DFT results

We ran r2SCAN+rVV10 on perovskite (SrHfO$_3$)_8 containing 6 substitutional Sn at Hf positions (one SQS supercell, lattice and ions fully relaxed) (remark: not checked against measurements) and found that its total energy relative to the perovskite end members (0.25 SrHfO$_3$ + 0.75 SrSnO$_3$) is -25.0 meV per formula unit.